W(C$_2$H$_5$)Cl$_4$ on W(110) was studied in rev-vdW-DF2 (remark: some starts fell apart, so it may be short-lived), where its nearest-neighbour distance from adsorbate W to surface W equals 2.62 Å, its minimum bond length from adsorbed-species chlorine to surface tungsten equals 2.46 Å, its d(W–C) in the adsorbate equals 2.23 Å, its d(C–C) in the adsorbate equals 1.53 Å and its maximum W-Cl bond length within the adsorbate equals 2.66 Å.